First-principles data

Within binary-encounter-Bethe (BEB) theory on Hartree-Fock orbitals with an ωB97M-V threshold, gaseous MoCl(NMe2) (name: chloro(dimethylamido)molybdenum) (remark: not checked against measurements; Hartree-Fock's electronic state may differ from DFT's) is found to have an electron-impact ionization rate coefficient (Maxwellian electrons, kT = 2 eV) of 6.4e-16 m³/s, an electron-impact ionization rate coefficient (Maxwellian electrons, kT = 3 eV) of 4.2e-15 m³/s, an electron-impact ionization rate coefficient (Maxwellian electrons, kT = 5 eV) of 2.4e-14 m³/s and an electron-impact ionization rate coefficient (Maxwellian electrons, kT = 10 eV) of 1.2e-13 m³/s.

Within binary-encounter-Bethe (BEB) theory on Hartree-Fock orbitals with an ωB97M-V threshold, gaseous MoO(OH)2 (name: dihydroxooxomolybdenum) (remark: not checked against measurements; Hartree-Fock's electronic state may differ from DFT's; a ground state's spin is unsure) is found to have an electron-impact ionization rate coefficient (Maxwellian electrons, kT = 2 eV) of 1.6e-16 m³/s, an electron-impact ionization rate coefficient (Maxwellian electrons, kT = 3 eV) of 1.3e-15 m³/s, an electron-impact ionization rate coefficient (Maxwellian electrons, kT = 5 eV) of 9.1e-15 m³/s and an electron-impact ionization rate coefficient (Maxwellian electrons, kT = 10 eV) of 5.2e-14 m³/s.

gaseous Hf(vinyl)Cl3 (name: trichloro(vinyl)hafnium) was studied in binary-encounter-Bethe (BEB) theory on Hartree-Fock orbitals with an ωB97M-V threshold (remark: not checked against measurements; Hartree-Fock's electronic state may differ from DFT's), where its electron-impact ionization rate coefficient (Maxwellian electrons, kT = 2 eV) equals 2.6e-16 m³/s, its electron-impact ionization rate coefficient (Maxwellian electrons, kT = 3 eV) equals 2.6e-15 m³/s, its electron-impact ionization rate coefficient (Maxwellian electrons, kT = 5 eV) equals 2e-14 m³/s and its electron-impact ionization rate coefficient (Maxwellian electrons, kT = 10 eV) equals 1.1e-13 m³/s.

Within binary-encounter-Bethe (BEB) theory on Hartree-Fock orbitals with an ωB97M-V threshold, gaseous SnEt2Cl2 (name: dichlorodiethyltin) (remark: not checked against measurements) is found to have an electron-impact ionization rate coefficient (Maxwellian electrons, kT = 2 eV) of 3.5e-16 m³/s, an electron-impact ionization rate coefficient (Maxwellian electrons, kT = 3 eV) of 3.4e-15 m³/s, an electron-impact ionization rate coefficient (Maxwellian electrons, kT = 5 eV) of 2.5e-14 m³/s and an electron-impact ionization rate coefficient (Maxwellian electrons, kT = 10 eV) of 1.4e-13 m³/s.

gaseous PtCl4 (name: platinum tetrachloride) was studied in binary-encounter-Bethe (BEB) theory on Hartree-Fock orbitals with an ωB97M-V threshold (remark: not checked against measurements; Hartree-Fock's electronic state may differ from DFT's), where its electron-impact ionization rate coefficient (Maxwellian electrons, kT = 2 eV) equals 2.2e-16 m³/s, its electron-impact ionization rate coefficient (Maxwellian electrons, kT = 3 eV) equals 2.4e-15 m³/s, its electron-impact ionization rate coefficient (Maxwellian electrons, kT = 5 eV) equals 1.8e-14 m³/s and its electron-impact ionization rate coefficient (Maxwellian electrons, kT = 10 eV) equals 1e-13 m³/s.

Within binary-encounter-Bethe (BEB) theory on Hartree-Fock orbitals with an ωB97M-V threshold, gaseous SbH2Cl (name: chlorodihydridoantimony) (remark: not checked against measurements) is found to have an electron-impact ionization rate coefficient (Maxwellian electrons, kT = 2 eV) of 2.6e-16 m³/s, an electron-impact ionization rate coefficient (Maxwellian electrons, kT = 3 eV) of 2.2e-15 m³/s, an electron-impact ionization rate coefficient (Maxwellian electrons, kT = 5 eV) of 1.4e-14 m³/s and an electron-impact ionization rate coefficient (Maxwellian electrons, kT = 10 eV) of 6.8e-14 m³/s.

Within binary-encounter-Bethe (BEB) theory on Hartree-Fock orbitals with an ωB97M-V threshold, gaseous Si(NEt2)(OMe)3 (name: (diethylamino)trimethoxysilane) (remark: not checked against measurements) is found to have an electron-impact ionization rate coefficient (Maxwellian electrons, kT = 2 eV) of 4.9e-16 m³/s, an electron-impact ionization rate coefficient (Maxwellian electrons, kT = 3 eV) of 3.9e-15 m³/s, an electron-impact ionization rate coefficient (Maxwellian electrons, kT = 5 eV) of 2.8e-14 m³/s and an electron-impact ionization rate coefficient (Maxwellian electrons, kT = 10 eV) of 1.6e-13 m³/s.

Within binary-encounter-Bethe (BEB) theory on Hartree-Fock orbitals with an ωB97M-V threshold, gaseous Mo(OH)3 (name: trihydroxomolybdenum) (remark: not checked against measurements; Hartree-Fock's electronic state may differ from DFT's) is found to have an electron-impact ionization rate coefficient (Maxwellian electrons, kT = 2 eV) of 2.2e-16 m³/s, an electron-impact ionization rate coefficient (Maxwellian electrons, kT = 3 eV) of 1.7e-15 m³/s, an electron-impact ionization rate coefficient (Maxwellian electrons, kT = 5 eV) of 1.1e-14 m³/s and an electron-impact ionization rate coefficient (Maxwellian electrons, kT = 10 eV) of 5.9e-14 m³/s.

gaseous BCl (name: boron monochloride) was studied in binary-encounter-Bethe (BEB) theory on Hartree-Fock orbitals with an ωB97M-V threshold (remark: not checked against measurements), where its electron-impact ionization rate coefficient (Maxwellian electrons, kT = 2 eV) equals 1.4e-16 m³/s, its electron-impact ionization rate coefficient (Maxwellian electrons, kT = 3 eV) equals 1.1e-15 m³/s, its electron-impact ionization rate coefficient (Maxwellian electrons, kT = 5 eV) equals 7.2e-15 m³/s and its electron-impact ionization rate coefficient (Maxwellian electrons, kT = 10 eV) equals 3.7e-14 m³/s.

Within binary-encounter-Bethe (BEB) theory on Hartree-Fock orbitals with an ωB97M-V threshold, gaseous SiFBr2 (name: dibromofluorosilyl radical) (remark: not checked against measurements) is found to have an electron-impact ionization rate coefficient (Maxwellian electrons, kT = 2 eV) of 2.9e-16 m³/s, an electron-impact ionization rate coefficient (Maxwellian electrons, kT = 3 eV) of 2.4e-15 m³/s, an electron-impact ionization rate coefficient (Maxwellian electrons, kT = 5 eV) of 1.6e-14 m³/s and an electron-impact ionization rate coefficient (Maxwellian electrons, kT = 10 eV) of 8e-14 m³/s.

gaseous Mo(NCMe)2 (name: bis(acetonitrile)molybdenum) was studied in binary-encounter-Bethe (BEB) theory on Hartree-Fock orbitals with an ωB97M-V threshold (remark: not checked against measurements; Hartree-Fock's electronic state may differ from DFT's), where its electron-impact ionization rate coefficient (Maxwellian electrons, kT = 2 eV) equals 1.3e-14 m³/s, its electron-impact ionization rate coefficient (Maxwellian electrons, kT = 3 eV) equals 3.6e-14 m³/s, its electron-impact ionization rate coefficient (Maxwellian electrons, kT = 5 eV) equals 9.2e-14 m³/s and its electron-impact ionization rate coefficient (Maxwellian electrons, kT = 10 eV) equals 2.4e-13 m³/s.

Within binary-encounter-Bethe (BEB) theory on Hartree-Fock orbitals with an ωB97M-V threshold, gaseous YH2(OH) (name: dihydrido(hydroxo)yttrium) (remark: not checked against measurements; Hartree-Fock's electronic state may differ from DFT's) is found to have an electron-impact ionization rate coefficient (Maxwellian electrons, kT = 2 eV) of 4.4e-16 m³/s, an electron-impact ionization rate coefficient (Maxwellian electrons, kT = 3 eV) of 2.9e-15 m³/s, an electron-impact ionization rate coefficient (Maxwellian electrons, kT = 5 eV) of 1.6e-14 m³/s and an electron-impact ionization rate coefficient (Maxwellian electrons, kT = 10 eV) of 6.5e-14 m³/s.

Within binary-encounter-Bethe (BEB) theory on Hartree-Fock orbitals with an ωB97M-V threshold, gaseous Bi(SH)3 (name: tris(sulfanyl)bismuth) (remark: not checked against measurements) is found to have an electron-impact ionization rate coefficient (Maxwellian electrons, kT = 2 eV) of 7.4e-16 m³/s, an electron-impact ionization rate coefficient (Maxwellian electrons, kT = 3 eV) of 5.4e-15 m³/s, an electron-impact ionization rate coefficient (Maxwellian electrons, kT = 5 eV) of 3.1e-14 m³/s and an electron-impact ionization rate coefficient (Maxwellian electrons, kT = 10 eV) of 1.4e-13 m³/s.

gaseous NHtBu (name: tert-butylaminyl radical) was studied in binary-encounter-Bethe (BEB) theory on Hartree-Fock orbitals with an ωB97M-V threshold (remark: not checked against measurements; its ionization threshold is unsure), where its electron-impact ionization rate coefficient (Maxwellian electrons, kT = 2 eV) equals 1.5e-16 m³/s, its electron-impact ionization rate coefficient (Maxwellian electrons, kT = 3 eV) equals 1.5e-15 m³/s, its electron-impact ionization rate coefficient (Maxwellian electrons, kT = 5 eV) equals 1.2e-14 m³/s and its electron-impact ionization rate coefficient (Maxwellian electrons, kT = 10 eV) equals 7.4e-14 m³/s.

Within binary-encounter-Bethe (BEB) theory on Hartree-Fock orbitals with an ωB97M-V threshold, gaseous Ga(OEt) (name: ethoxogallium) (remark: not checked against measurements) is found to have an electron-impact ionization rate coefficient (Maxwellian electrons, kT = 2 eV) of 3e-16 m³/s, an electron-impact ionization rate coefficient (Maxwellian electrons, kT = 3 eV) of 2.2e-15 m³/s, an electron-impact ionization rate coefficient (Maxwellian electrons, kT = 5 eV) of 1.3e-14 m³/s and an electron-impact ionization rate coefficient (Maxwellian electrons, kT = 10 eV) of 6.8e-14 m³/s.

Within binary-encounter-Bethe (BEB) theory on Hartree-Fock orbitals with an ωB97M-V threshold, gaseous MoF3Cl3 (name: trichlorotrifluoromolybdenum) (remark: not checked against measurements; Hartree-Fock's electronic state may differ from DFT's) is found to have an electron-impact ionization rate coefficient (Maxwellian electrons, kT = 2 eV) of 1e-16 m³/s, an electron-impact ionization rate coefficient (Maxwellian electrons, kT = 3 eV) of 1.3e-15 m³/s, an electron-impact ionization rate coefficient (Maxwellian electrons, kT = 5 eV) of 1.1e-14 m³/s and an electron-impact ionization rate coefficient (Maxwellian electrons, kT = 10 eV) of 7.5e-14 m³/s.

gaseous Ta(SH)4 (name: tetrakis(sulfanyl)tantalum) was studied in binary-encounter-Bethe (BEB) theory on Hartree-Fock orbitals with an ωB97M-V threshold (remark: not checked against measurements; Hartree-Fock's electronic state may differ from DFT's), where its electron-impact ionization rate coefficient (Maxwellian electrons, kT = 2 eV) equals 7.9e-16 m³/s, its electron-impact ionization rate coefficient (Maxwellian electrons, kT = 3 eV) equals 5.7e-15 m³/s, its electron-impact ionization rate coefficient (Maxwellian electrons, kT = 5 eV) equals 3.4e-14 m³/s and its electron-impact ionization rate coefficient (Maxwellian electrons, kT = 10 eV) equals 1.6e-13 m³/s.

gaseous SiCl2(OMe2) (name: dichloro(dimethyl ether)silicon) was studied in binary-encounter-Bethe (BEB) theory on Hartree-Fock orbitals with an ωB97M-V threshold (remark: not checked against measurements), where its electron-impact ionization rate coefficient (Maxwellian electrons, kT = 2 eV) equals 5.5e-16 m³/s, its electron-impact ionization rate coefficient (Maxwellian electrons, kT = 3 eV) equals 3.9e-15 m³/s, its electron-impact ionization rate coefficient (Maxwellian electrons, kT = 5 eV) equals 2.3e-14 m³/s and its electron-impact ionization rate coefficient (Maxwellian electrons, kT = 10 eV) equals 1.2e-13 m³/s.

gaseous SbF2 (name: antimony difluoride) was studied in binary-encounter-Bethe (BEB) theory on Hartree-Fock orbitals with an ωB97M-V threshold (remark: not checked against measurements), where its electron-impact ionization rate coefficient (Maxwellian electrons, kT = 2 eV) equals 1.9e-16 m³/s, its electron-impact ionization rate coefficient (Maxwellian electrons, kT = 3 eV) equals 1.2e-15 m³/s, its electron-impact ionization rate coefficient (Maxwellian electrons, kT = 5 eV) equals 6.8e-15 m³/s and its electron-impact ionization rate coefficient (Maxwellian electrons, kT = 10 eV) equals 3.5e-14 m³/s.

gaseous SbEtCl2 (name: dichloro(ethyl)antimony) was studied in binary-encounter-Bethe (BEB) theory on Hartree-Fock orbitals with an ωB97M-V threshold (remark: not checked against measurements), where its electron-impact ionization rate coefficient (Maxwellian electrons, kT = 2 eV) equals 3.7e-16 m³/s, its electron-impact ionization rate coefficient (Maxwellian electrons, kT = 3 eV) equals 3.1e-15 m³/s, its electron-impact ionization rate coefficient (Maxwellian electrons, kT = 5 eV) equals 2.1e-14 m³/s and its electron-impact ionization rate coefficient (Maxwellian electrons, kT = 10 eV) equals 1.1e-13 m³/s.

gaseous chd (name: 1,3-cyclohexadiene) was studied in binary-encounter-Bethe (BEB) theory on Hartree-Fock orbitals with an ωB97M-V threshold (remark: not checked against measurements), where its electron-impact ionization rate coefficient (Maxwellian electrons, kT = 2 eV) equals 5.2e-16 m³/s, its electron-impact ionization rate coefficient (Maxwellian electrons, kT = 3 eV) equals 3.4e-15 m³/s, its electron-impact ionization rate coefficient (Maxwellian electrons, kT = 5 eV) equals 1.9e-14 m³/s and its electron-impact ionization rate coefficient (Maxwellian electrons, kT = 10 eV) equals 9.6e-14 m³/s.

gaseous Si(SiH3)F (name: fluoro(silyl)silicon) was studied in binary-encounter-Bethe (BEB) theory on Hartree-Fock orbitals with an ωB97M-V threshold (remark: not checked against measurements), where its electron-impact ionization rate coefficient (Maxwellian electrons, kT = 2 eV) equals 4.8e-16 m³/s, its electron-impact ionization rate coefficient (Maxwellian electrons, kT = 3 eV) equals 3e-15 m³/s, its electron-impact ionization rate coefficient (Maxwellian electrons, kT = 5 eV) equals 1.6e-14 m³/s and its electron-impact ionization rate coefficient (Maxwellian electrons, kT = 10 eV) equals 7e-14 m³/s.

Within binary-encounter-Bethe (BEB) theory on Hartree-Fock orbitals with an ωB97M-V threshold, gaseous NiHBr (name: bromohydridonickel) (remark: not checked against measurements; Hartree-Fock's electronic state may differ from DFT's) is found to have an electron-impact ionization rate coefficient (Maxwellian electrons, kT = 2 eV) of 2.8e-16 m³/s, an electron-impact ionization rate coefficient (Maxwellian electrons, kT = 3 eV) of 2.3e-15 m³/s, an electron-impact ionization rate coefficient (Maxwellian electrons, kT = 5 eV) of 1.4e-14 m³/s and an electron-impact ionization rate coefficient (Maxwellian electrons, kT = 10 eV) of 6.3e-14 m³/s.

Within binary-encounter-Bethe (BEB) theory on Hartree-Fock orbitals with an ωB97M-V threshold, gaseous SiO2 (name: silicon dioxide) (remark: not checked against measurements) is found to have an electron-impact ionization rate coefficient (Maxwellian electrons, kT = 2 eV) of 3.9e-17 m³/s, an electron-impact ionization rate coefficient (Maxwellian electrons, kT = 3 eV) of 5e-16 m³/s, an electron-impact ionization rate coefficient (Maxwellian electrons, kT = 5 eV) of 4.5e-15 m³/s and an electron-impact ionization rate coefficient (Maxwellian electrons, kT = 10 eV) of 2.9e-14 m³/s.